compound	space group	system	functional	remark	result
Sc4Li3AgSe8	I-4	-	r2SCAN meta-GGA	-	formation energy -1.65 eV/atom
CrPt5	-	(010) slab, t ≈ 12 Å, outermost Pt atoms replaced with Ni	r2SCAN meta-GGA	-	total magnetic moment per atom 0.88 Bohr magnetons per atom
hexagonal Au3BaBi3	P6_3/m	(0001) slab, 9.6 Å thick layer	HSE06 hybrid DFT	doubtful: it includes the strain energy of another functional's geometry	surface energy per unit area 0.46 J/m^2
tetragonal Pt4RhV5	P4/mmm	-	optB88-vdW	-	electronic DOS in a window of about ±0.4 eV centered on the Fermi energy 0.920 states/eV per atom
tetragonal ordered CoGa0.8Al0.2	P4/mmm	-	PET-OMat-S (machine-learned potential)	-	Voigt–Reuss–Hill shear modulus 66.21 GPa; E_Hill 176.0 GPa; C11 212.1 GPa; C12 152.1 GPa; C13 150.3 GPa; C33 215.9 GPa
tetragonal Cu6ScSi2	P4/mmm	V_{Si}^{×} defect, 36-atom supercell, referenced to the pure elements	SevenNet-0 (machine-learned potential)	doubtful: it relaxed to a cell whose proportions differ from the given one's by over 8%	formation enthalpy 1.02 eV
Ga3AlSeTe5	Cm	As substituting for Te (site 2 of 5), 1 in 15	r2SCAN meta-GGA	-	substitution energy E_sub 0.67 eV
orthorhombic Ga2InP2Sb	Imm2	(010) slab, 6.2 Å thick layer	DFT-LDA	doubtful: it includes the strain energy of another functional's geometry	surface energy per unit area 0.77 J/m^2
Mo2Ru3Si3Ge2	P2/m	neutral Ru vacancy (next to 2 Ge, 2 Mo, 4 Ru and 6 Si), 30-atom cell, from the pure elements	DFT (PBEsol)	-	formation enthalpy 1.90 eV
rhombohedral As3Ga3InP	R3m	(11-20) slab, 4.0 Å thick layer	DFT (PBEsol)	-	surface energy per unit area 0.52 J/m^2
orthorhombic ordered Mn2Ga0.5Al0.5	Cmmm	(100) slab, 7.8 Å thick layer	HISS	-	total magnetic moment per atom 2.51 Bohr magnetons per atom
ZrPdIn2	Cmcm	(001) surface, 10.4 Å film	r2SCAN meta-GGA	-	work function 4.15 eV
orthorhombic BaBi2CaHg	Cmc2_1	(010) slab, 9.3 Å thick layer	HISS+SOC	-	computed lowest direct bandgap 0.188 eV
V2Co2Au	P4/mbm	neutral Au vacancy, 30-atom cell	HSE06 hybrid DFT	-	electronic DOS in a window of about ±0.4 eV centered on the Fermi energy 0.557 states/eV per atom
trigonal RuTe2Zr6	P31m	V_{Zr}^{×} defect (13-fold site), 27-atom supercell	DFT (PBEsol)	-	electronic DOS in a window of about ±0.4 eV centered on the Fermi energy 0.848 states/eV per atom
tetragonal AuCu2S4Si	I-42m	(100) slab, 13.4 Å thick layer	r2SCAN meta-GGA	-	electronic DOS in a window of about ±0.2 eV centered on the Fermi energy 0.615 states/eV per atom